First-principles data

Crystal	Space group	Theory	Density of states within about 0.4 eV of the Fermi energy [states/eV per atom]
La2Ir4NiGe3	P-4m2	BEEF-vdW	0.659